Simulation summary

crystal; system; method; remark; result
gas-phase reaction Zr(NMe2)3(NEtMe) → Zr(NMe2)2(NEtMe) + NMe2; -; r2SCAN-D4//PBE0-D3(BJ); not checked against measurements; bond dissociation enthalpy (BDE) at 298 K 344.4 kJ mol⁻¹
gas-phase reaction TaO(NMe2)3 → TaO(NMe2)2 + NMe2; -; ωB97M-V//PBE0-D3(BJ); not checked against measurements; "bond dissociation enthalpy (BDE) at 298 K 379.1 kJ mol⁻¹; reaction Gibbs energy, Δ_rG, at T = 298 K and p = 1 bar 321 kJ mol⁻¹; reaction Gibbs energy, Δ_rG, at T = 500 K and p = 1 bar 280 kJ mol⁻¹; reaction Gibbs energy, Δ_rG, at T = 700 K and p = 1 bar 241 kJ mol⁻¹"
gas-phase reaction Ge(NH2)2(NMe2)2 → Ge(NH2)2(NMe2) + NMe2; -; ωB97M-V//PBE0-D3(BJ); not checked against measurements; "bond dissociation enthalpy (BDE) at 298 K 306.4 kJ mol⁻¹; reaction Gibbs energy, Δ_rG, at T = 298 K and p = 1 bar 245 kJ mol⁻¹; reaction Gibbs energy, Δ_rG, at T = 500 K and p = 1 bar 202 kJ mol⁻¹; reaction Gibbs energy, Δ_rG, at T = 700 K and p = 1 bar 161 kJ mol⁻¹"
the gas-phase reaction TaF4(hmds) → TaF4 + hmds; hmds: bis(trimethylsilyl)amido; r2SCAN-D4//PBE0-D3(BJ); not checked against measurements; bond dissociation enthalpy (BDE) at 298 K 423.8 kJ mol⁻¹
gas-phase reaction ZrCp2Et2 → ZrCp2Et + Et; -; ωB97M-V//PBE0-D3(BJ); not checked against measurements; "bond dissociation enthalpy (BDE) at 298 K 224.0 kJ mol⁻¹; reaction Gibbs energy, Δ_rG, at T = 298 K and p = 1 bar 165 kJ mol⁻¹; reaction Gibbs energy, Δ_rG, at T = 500 K and p = 1 bar 124 kJ mol⁻¹; reaction Gibbs energy, Δ_rG, at T = 700 K and p = 1 bar 83 kJ mol⁻¹"
gas-phase reaction As(OH)3 → As(OH)2 + OH; -; r2SCAN-D4//PBE0-D3(BJ); not checked against measurements; bond dissociation enthalpy (BDE) at 298 K 372.0 kJ mol⁻¹
the gas-phase reaction Rh(EtCp)(C2H4)2 → Rh(C2H4)2 + EtCp; -; PBE0-D3(BJ); not checked against measurements; "bond dissociation enthalpy (BDE) at 298 K 325.5 kJ mol⁻¹; molar reaction entropy Δ_rS_m at 298 K and 1 bar 211 J/(mol K)"
gas-phase reaction TaCl4(OPh) → TaCl4 + OPh; -; ωB97M(2)//PBE0-D3(BJ); not checked against measurements; bond dissociation enthalpy (BDE) at 298 K 322.8 kJ mol⁻¹
gas-phase reaction SeMeF → SeMe + F; -; ωB97M(2)//PBE0-D3(BJ); -; bond dissociation enthalpy (BDE) at 298 K 338.2 kJ mol⁻¹
gas-phase reaction TaF3(OH)2 → TaF2(OH)2 + F; -; ωB97M(2)//PBE0-D3(BJ); -; bond dissociation enthalpy (BDE) at 298 K 586.0 kJ mol⁻¹
gas-phase reaction ZnCl(NMe2) → ZnCl + NMe2; -; ωB97M(2)//PBE0-D3(BJ); not checked against measurements; bond dissociation enthalpy (BDE) at 298 K 285.7 kJ mol⁻¹
gas-phase reaction InMe2Br → InMeBr + Me; -; ωB97M-V//PBE0-D3(BJ); not checked against measurements; "bond dissociation enthalpy (BDE) at 298 K 264.0 kJ mol⁻¹; reaction Gibbs energy, Δ_rG, at T = 298 K and p = 1 bar 218 kJ mol⁻¹; reaction Gibbs energy, Δ_rG, at T = 500 K and p = 1 bar 184 kJ mol⁻¹; reaction Gibbs energy, Δ_rG, at T = 700 K and p = 1 bar 151 kJ mol⁻¹"